DFT results

| crystal | case | functional | remark | result |
|---|---|---|---|---|
| H2 adsorbed on Si-terminated tetragonal WSi2(112) precovered with 7.2 F per nm² | 1.24 nm² cell | rev-vdW-DF2 | the surface itself rearranges; may include a further rebuilding of the surface | net Bader charge of the adsorbate 0.01 e; adsorption-induced work function change -0.03 eV; highest harmonic vibrational frequency of the adsorbate 4266 cm⁻¹ |
| Mo((CH3)3CN)2Cl2 adsorbed on Mo(110) precovered with 2.3 (CH3)3CN per nm² | 1.75 nm² cell | rev-vdW-DF2 | it may split as it lands | net Bader charge of the adsorbate -1.84 e; adsorption-induced work function change -0.45 eV; highest harmonic vibrational frequency of the adsorbate 3074 cm⁻¹ |
| atomic Cl adsorbed on Co/Si-terminated CoSi(100) precovered with 1.3 iPr-amd per nm² | 1.56 nm² cell, iPr-amd: N,N'-diisopropylacetamidinate | rev-vdW-DF2 | - | net Bader charge of the adsorbate -0.59 e; adsorption-induced work function change 0.14 eV; highest harmonic vibrational frequency of the adsorbate 216 cm⁻¹ |
| WCl$_{5}$ on Ge(100)-(2×1) with each dimer atom capped by a single H | coverage 0.78 per nm², intact | r2SCAN+rVV10 | - | net Bader charge of the adsorbate -0.24 e; vacuum energy level shift on adsorption 0.66 eV; adsorbate spin magnetic moment from Hirshfeld partitioning (absolute value) 0.99 Bohr magnetons |
| Ru(dmbd) adsorbed on Ru/Si-terminated CsCl-type RuSi(110) precovered with 14.4 Si per nm² | 0.97 nm² cell, dmbd: 2,3-dimethylbutadiene | rev-vdW-DF2 | - | net Bader charge of the adsorbate -0.53 e; adsorption-induced work function change -0.44 eV; highest harmonic vibrational frequency of the adsorbate 3103 cm⁻¹ |
| Me-amd adsorbed on Si-terminated NiSi2(111) precovered with 5.2 Cl per nm² | 1.15 nm² cell, Me-amd: N,N'-dimethylacetamidinate | rev-vdW-DF2 | - | net Bader charge of the adsorbate -0.78 e; adsorption-induced work function change -1.12 eV; highest harmonic vibrational frequency of the adsorbate 3085 cm⁻¹ |
| EtCp adsorbed on Ni/Si-terminated NiSi(111) precovered with 1.9 (EtCp) per nm² | 1.54 nm² cell | rev-vdW-DF2 | - | net Bader charge of the adsorbate -1.76 e; adsorption-induced work function change -0.13 eV; highest harmonic vibrational frequency of the adsorbate 3076 cm⁻¹ |
| TaCl$_{5}$ on clean GaAs(110) | coverage 0.74 per nm², intact | r2SCAN+rVV10 | - | net Bader charge of the adsorbate -0.29 e; vacuum energy level shift on adsorption 0.20 eV |